PBEsol on rescaled r2SCAN geometries predicts that the substitutional-interstitial F-H pair (F on the Cu site) in copper (Fm$\bar{3}$m, no. 225) (supercell of 108 sites, d$_{pair}$ = 4.36 Å, no host neighbors in common, CN(H–Cu) = 6) (remark: not checked against measurements) has a binding energy (positive if they attract) of -0.020 eV.